Computed values

[HSE06@PBE] Rb5AgTe3 in P-62m, no. 189, 4 GPa: computed energy band gap = 1.62 eV
[PET-MAD-S 1.6 (machine-learned potential)] ZrNb4C2N3 in R3m, no. 160, (0001)-plane biaxial strain: +1.6%: E(ε) − E(0) = 6.859 meV per atom, mean biaxial stress (tension positive) = 6.377 GPa